Simulation summary

| Formula | System | Theory | Remark | Result |
|---|---|---|---|---|
| low-density amorphous structure of InGaZnO$_{4}$ at 5.53 grams per cubic centimetre | Zn atom (neighbours O at 1.88, 1.88, 1.95 and 2.03 Å; nearest metal In at 2.96 Å; 3.88 Å from the defect) at interstitial H (charge +1; as a hydroxyl; nearest metals Zn at 2.4 Å, In at 2.6 Å, In at 2.7 Å, Ga at 2.9 Å and In at 3.4 Å) | LAK on r2SCAN geometries | such values missed their lab check; a learned potential made the glass; includes a lasting rearrangement of the glass | ⁶⁷Zn NQCC (C_Q) 24.9 MHz; quadrupole asymmetry parameter η 0.60 |
| amorphous SiO$_{2}$ bearing 4.1 OH groups per square nanometer | Mo atom (in C12H31MoN4; bonded to 4 N, and to O of the surface) of reacted Mo(NtBu)2(NMe2)2 (turned into C12H31MoN4 (with H from the slab, on O)), surface concentration Γ = 0.34 nm⁻² | r2SCAN on r2SCAN+rVV10 geometries | one small patch, and a learned potential made the glass; the surface is metastable, as it has a lower form; other products may be lower | Bader effective charge of molybdenum in the ground state 2.29 e; Bader atomic charge q(Mo) in the core-hole final state, hole charge counted 1.96 e; ΔN$_{Bader}$ of the adsorbate (core-hole state minus ground state, overestimates charge transfer) 0.14 |